Formula; Symmetry; Theory; Enthalpy of formation [eV/atom]
chromium iridium oxide (CrIrO4); Cmmm, #65; DFT-r2SCAN; -1.6
La2(CN2)NCl; Cmmm, #65; DFT-r2SCAN; -1.6
SrGa12O19; P63mc; DFT-HSE06; -2.0
Sn3GeO5; P2_1, #4; r2SCANh; -1.4
lithium scandium oxide (LiScO2); R-3m, #166; DFT-r2SCAN; -3.2
vanadium ruthenium germanide (V2Ru2Ge); R-3m, #166; DFT-r2SCAN; -0.4
ordered Mg0.25Hg0.25Zn0.5Se; I-42m, #121; DFT-r2SCAN; -0.8
yttrium ruthenium germanide (Y2RuGe2); C2/m, #12; DFT (LDA); -0.9
ordered TiGe0.5Si1.5; Pmmn, #59; DFT-r2SCAN; -0.5
Zn4OSe3; P-43m, #215; DFT-r2SCAN; -0.9
Sb2Se; P-3m1, #164; r2SCAN+rVV10; -0.1
ScInSn; Cmcm; DFT-r2SCAN; -0.5
lithium niobate-type ZnGeO3; -; r2SCAN+rVV10; -1.8
Cu2HgGeTe3S; Cm, #8; DFT-HSE06; -0.3
lead titanium tin oxide (PbTi2SnO6); P4/mmm, #123; DFT-r2SCAN; -2.4
strontium calcium tin nitride (Sr2CaSn2N2); P2_1/m, #11; DFT-r2SCAN; -0.7